Within r2SCAN meta-GGA, the (110) surface of OsAl3 (P42/mnm) is found to have an E_surf of 1.89 J m⁻². The (331) facet of Li2AgIn (F-43m) was studied in r2SCAN meta-GGA, where its E_surf equals 0.79 J m⁻². The (001) facet of PbFCl-type gadolinium oxychloride was studied in r2SCAN meta-GGA, where its E_surf equals 0.20 J m⁻². Within r2SCAN meta-GGA, the (100) surface of LiAlSi2O6 (C2/c) is found to have an E_surf of 1.25 J m⁻². The (01-18) facet of YHf3N4 (R-3m) was studied in DFT (PBEsol), where its E_surf equals 1.58 J m⁻². The (10-17) facet of InAsTe3 (R3m) was studied in r2SCAN+rVV10, where its E_surf equals 0.35 J m⁻². The (10-13) facet of Bi4GeSe7 (P-3m1) was studied in r2SCAN meta-GGA, where its E_surf equals 0.30 J m⁻². Within r2SCAN+rVV10, the (0001) facet of ScInTe2 (R-3m) is found to have an E_surf of 0.28 J m⁻².